Calculated properties

PBE+D3(BJ) gives PI3 (R-3) a hole mass (harmonic mean over directions) of 1.407 m_e, a shear modulus (Hill average) of 8.70 GPa, a Young's modulus (Hill average) of 19.12 GPa, an elastic constant C11 of 27.17 GPa, an elastic constant C12 of 3.49 GPa and an elastic constant C13 of 0.85 GPa. PBE gives Pb$_{4}$SSe$_{2}$Te (C2/m, #12) (remark: doubtful) a hole mass (harmonic mean over directions) of 0.117 m_e. PBEsol gives In3AlGa2Zn3O12 (Cm) (remark: doubtful) a hole mass (harmonic mean over directions) of 1.209 m_e. mBJ predicts that Mg$_{3}$ZnO$_{4}$ (Cmmm, #65) (remark: doubtful) has a hole mass (harmonic mean over directions) of 1.637 m_e. optB88-vdW predicts that PbSnO$_{2}$Cl$_{2}$ (Pc, #7) has a hole mass (harmonic mean over directions) of 1.842 m_e. PBE gives Ga2ScAs3 (Cm) a hole mass (harmonic mean over directions) of 0.177 m_e. PBEsol predicts that Sc3GaAl4N8 (R-3m) has a hole mass (harmonic mean over directions) of 0.424 m_e. GLLB-SC gives a nanosheet of Al$_{2}$TeS a hole mass (harmonic mean over directions) of 0.231 m_e. LDA predicts that Hf$_{3}$S$_{4}$Se$_{2}$ (Cm, #8) has a hole mass (harmonic mean over directions) of 0.358 m_e. LDA predicts that HfZrBr$_{8}$ (P2, #3) (remark: doubtful) has a hole mass (harmonic mean over directions) of 1.238 m_e. LDA predicts that AlInB$_{2}$N$_{4}$ (Cm, #8) has a hole mass (harmonic mean over directions) of 0.964 m_e. LDA predicts that Cu$_{2}$BiSbS$_{4}$ (Pmn2$_{1}$, #31) has a hole mass (harmonic mean over directions) of 2.688 m_e.